crystal & space group & case & theory & remark & result \\
\hline
ordered Si$_{0.5}$Ge$_{0.5}$ & P6$_3$mc, no. 186 & - & DFT (LDA) & - & volume 21 Å3/atom \\
ordered Mg$_{0.5}$Hg$_{0.5}$S & Cm, no. 8 & - & DFT-PBEsol & - & orientationally averaged effective hole mass (harmonic average) 0.390 m₀ \\
Co$_3$NiCu$_2$ & P4mm, no. 99 & - & DFT-r2SCAN & - & volume 11 Å3/atom \\
wurtzite lithium bromide & - & at p = 1.5 GPa & WC & - & orientationally averaged effective hole mass (harmonic average) 0.973 m₀ \\
NpSbSe & P4/nmm, no. 129 & - & PBEsol+SOC & - & DOS near E$_F$ (about ±0.2 eV) 1.915 states/eV per atom; largest single-site spin moment (m$_{max}$) 3.353 μ_B; maximum absolute local orbital moment 3.237 μ_B \\
K2CaTa2O7 & I4/mmm & - & HLE17 & - & calculated E$_{gap}$ 2.3 eV \\
Ba$_2$Mg$_4$GaSn$_3$ & P$\bar{4}$m2, no. 115 & - & optB88-vdW & doubtful: it includes the strain energy of another functional's geometry & ΔE$_f$ -0.5 eV/atom \\
AuCu$_2$GeTe$_4$ & I$\bar{4}$2m, no. 121 & (001)-plane biaxial strain: +3% & DFT-PBEsol & - & volume 27 Å3/atom \\
Ta2FeSi2 & P4/mbm & - & TM & - & calculated E$_{gap}$ 0.0 eV \\
Ta6CAs5 & Amm2 & - & DFT-r2SCAN & - & volume 17 Å3/atom \\
Ga$_2$AlB$_2$P$_5$ & R3m, no. 160 & +2% uniaxial deformation along [0001] & DFT-r2SCAN & - & average lateral strain -0.364 % \\
ordered Zr$_{0.75}$Hf$_{0.25}$O$_2$ & Pmm2, no. 25 & +4.5% shear, axes [100] and [010] & DFT-r2SCAN & - & calculated E$_{gap}$ 4.5 eV \\